Calculated properties

At the r2SCAN level, La$_{5}$Ca [P4/mmm, no. 123] shows a unit cell dimension a of 3.754 Å, a c lattice constant of 16.21 Å, a ρ$_{calc}$ of 5.343 g/cm^3, an average nearest-neighbor distance ⟨d$_{NN}$⟩ of 3.677 Å and a shortest interatomic distance of 3.638 Å.
At the PBEsol level, a neutral V-on-Pt antisite (next to 3 Pd, 8 Pt and 1 V) in VPt4Pd2 [C2/m] (28-atom cell) shows an average DOS within approximately ±0.4 eV of the Fermi level of 0.969 states/eV per atom.
At the TM level, BaFeSi3 [I4mm] shows an average DOS within approximately ±0.4 eV of the Fermi level of 0.836 states/eV per atom.
At the r2SCAN level, the (001) surface of PdSr$_{2}$ [Pnma, no. 62] (14.5 Å thick) shows an average nearest-neighbor distance ⟨d$_{NN}$⟩ of 3.044 Å, a slab thickness d between the centres of the outermost atoms of 14.32 Å and a shortest interatomic distance of 2.941 Å.
According to PET-OMat-S (machine-learned potential), a neutral selenium-on-antimony antisite defect in Ag$_{3}$SbSe$_{3}$ [R$\bar{3}$, no. 148] (28-atom supercell, elemental reference states) has an E$_{f}$ of 1.62 eV.
At the r2SCAN level, SnAuCa$_{4}$N$_{2}$ [Amm2, no. 38] shows an average DOS within approximately ±0.2 eV of the Fermi level of 0.227 states/eV per atom.
At the r²SCAN+D3(BJ) level, the (010) surface of CdAg$_{2}$SiSeTe$_{3}$ [Cm, no. 8] (17.5 Å thick) shows a theoretical lowest direct bandgap of 0.994 eV.
According to vdW-DF-cx, TiZr$_{3}$Hf$_{4}$O$_{4}$ [Cm, no. 8] (remark: doubtful: it includes the strain energy of another functional's geometry) has a mixing energy relative to HfTiO and HfZrO in the P2/m structure of 9.489 meV per atom.
According to PBEsol, the (100) surface of PtTa [Pmma, no. 51] (11.5 Å thick) has an average DOS within approximately ±0.2 eV of the Fermi level of 0.929 states/eV per atom.
At the r2SCAN level, the (110) surface of ZnNbSc$_{2}$ [P4/mmm, no. 123] (8.7 Å thick) shows a work function φ of 3.83 eV.
At the r2SCAN level, WRuO$_{5}$ [Amm2, no. 38] shows a unit cell dimension a of 3.730 Å, a unit-cell edge length b of 3.907 Å and a c lattice constant of 12.33 Å.
According to PET-OMat-S (machine-learned potential), Pd substituting for Ru in RuSn2 [I4/mcm] (1 in 8) has a substitution energy E$_{sub}$ of -0.83 eV.
At the r2SCAN level, the (110) surface of CuAg$_{3}$La$_{4}$ [P4/mmm, no. 123] (13.1 Å thick) shows a surface energy per unit area of 0.81 J/m^2.
According to SCAN, the neutral copper vacancy (site 3 of 3) in Al$_{6}$Cu$_{3}$Ru [P3m1, no. 156] (simulation box of 30 atoms) has an average DOS within approximately ±0.4 eV of the Fermi level of 0.243 states/eV per atom.
At the LDA level, a film with its surfaces parallel to the (11$\bar{2}$0) planes of PtCsF$_{6}$ (slab thickness of about 8 Å, surface indexed in the ordered cell) shows an average DOS within approximately ±0.2 eV of the Fermi level of 1.795 states/eV per atom.
According to PBEsol+SOC, a niobium-on-silicon substitution (6-fold site) in benitoite-type BaSi$_{4}$O$_{9}$ (1 of 8 replaced) has a net spin magnetization integrated over the cell of 0.997 μ_B, a highest spin moment of any atom of 0.731 μ_B and a magnitude of the largest atomic orbital magnetic moment of 0.576 μ_B.
At the PBEsol level, the (100) surface of Pt$_{2}$Ca$_{2}$Ge [Fdd2, no. 43] (9.7 Å thick) shows a surface energy per unit area of 1.28 J/m^2.
According to rVV10, a neutral interstitial hydrogen atom in Ga$_{8}$Te$_{4}$SeS$_{3}$ [Pm, no. 6] (32-atom supercell, elemental reference states) has an E$_{f}$ of 1.01 eV.
According to r2SCAN, an iridium-on-cobalt substitution in cobalt monosilicide (CoSi) [P2$_{1}$/c, no. 14] (1 of 16 replaced) has an average DOS within approximately ±0.4 eV of the Fermi level of 0.207 states/eV per atom.
According to PBEsol, neutral V(Al) (next to 8 Al, 2 Mo and 2 Ta) in Al8 Cu1 Mo1 Ta1 [Cm, no. 8] (33-atom cell, from the pure elements) has an E$_{f}$ of 2.05 eV.
According to r2SCAN, the (001) surface of PdIn4 [P4/nbm] (5.8 Å film) has an average DOS within approximately ±0.2 eV of the Fermi level of 0.546 states/eV per atom.
According to r²SCAN+SOC, Ba2Cu4SnGe3 [C222] has an average DOS within approximately ±0.4 eV of the Fermi level of 0.478 states/eV per atom.
At the r2SCAN level, ZrPd5In4 [P4/mmm] shows an average DOS within approximately ±0.2 eV of the Fermi level of 0.371 states/eV per atom.
According to HSE06, the neutral platinum vacancy in Al$_{2}$Cu$_{2}$Pt [P3m1, no. 156] (30-atom supercell, elemental reference states) (remark: doubtful: it includes the strain energy of another functional's geometry) has an E$_{f}$ of 3.17 eV.
At the PBEsol level, Pt$_{2}$MnMg [P4/mmm, no. 123] (remark: not the ground state) shows an average DOS within approximately ±0.4 eV of the Fermi level of 0.363 states/eV per atom, a spin polarisation near the Fermi level of 3.69 % and a highest spin moment of any atom of 3.933 μ_B.
At the LAK level, a phosphorus-on-tellurium substitution (4-fold site) in AgPt$_{4}$Te$_{8}$ [I$\bar{4}$m2, no. 119] (1 of 16 replaced) (remark: doubtful: it includes the strain energy of another functional's geometry) shows a substitution energy E$_{sub}$ of 0.21 eV.
At the BLYP level, Bi$_{2}$SnCdCu$_{2}$ [P$\bar{4}$m2, no. 115] (remark: doubtful) shows an average DOS within approximately ±0.4 eV of the Fermi level of 0.407 states/eV per atom and a mixing energy relative to CuSnBi and CuCdBi in the F$\bar{4}$3m structure of 13.68 meV per atom.
According to PBEsol, a chlorine-on-sulfur substitution (next to 2 Nb and 1 W) in a sheet of WNbS$_{2}$Te$_{2}$ (1 of 12 replaced) (remark: doubtful: the cells may differ in a second way, such as a distortion that only some of them made, so their differences needn't come from the stated change) has a substitution energy E$_{sub}$ of -0.24 eV.
According to OFR2, the (010) surface of HfSiC$_{2}$ [Pmc2$_{1}$, no. 26] (18.6 Å thick) has an EA of 3.30 eV.
According to PBEsol+DMFT, ZnCr$_{4}$C$_{2}$P [P$\bar{6}$m2, no. 187] has a largest long-lived d-shell local moment in the paramagnetic state of 0.360 μ_B, a maximum short-time (τ = 0) d-shell moment of 1.948 μ_B and a quasiparticle mass enhancement 1/Z of 1.356.
According to PET-MAD-S 1.6 (machine-learned potential), Cs2TcFCl5 [I4mm] has a formation energy per atom of -1.73 eV/atom.
According to HSE06, the (100) surface of Zn$_{2}$AuMn [I$\bar{4}$m2, no. 119] (6.0 Å thick) (remark: doubtful: it includes the strain energy of another functional's geometry) has a surface energy per unit area of 1.08 J/m^2.